* Pt2Mo-type Ni2V [Immm]: PBEsol + Boltzmann transport (remark: the same calculation in r2SCAN missed its lab check) a-axis electron mean free path at 295 K, ρλ/ρ_ph 4.70 nm, phonon-limited electron mean free path at 295 K along the b axis, calculated as ρλ divided by the phonon-limited resistivity 5.20 nm, electron mean free path λ along c at 295 K, from the ρλ product and the phonon-limited resistivity 4.76 nm, current-weighted average electronic mean free path in the a direction at 295 K 6.12 nm, b-axis electron mean free path at 295 K (current-weighted average) 5.58 nm, λ_e along c (current-weighted, T = 295 K) 5.46 nm
* Ag2ScAl intermetallic [Fm-3m]: PBEsol + Boltzmann transport (remark: the same calculation in r2SCAN missed its lab check) carrier mean free path of the electrons at 295 K, as the ρλ product over the electron-phonon resistivity 7.65 nm, current-weighted electron mean free path at 295 K 8.28 nm